| compound | system | theory | remark | electron affinity of the P+ face measured from the bulk EC [eV] | E_vac − E_CBM(bulk) at the negative polar face [eV] |
|---|---|---|---|---|---|
| free-standing (011) slab of polar orthorhombic (Pca21) Hf0.5Zr0.5O2 with 8 cation layers | polar direction c, Hf/Zr/Hf/Zr plane sequence, per 37 Å² cell the positive face gains 1 F⁻ and the negative face an equal number of H⁺ | HSE06 on r2SCAN+rVV10 geometries | not checked against measurements; sensitive to the arrangement of H; the k-mesh can miss a band edge | 3.75 | 1.08 |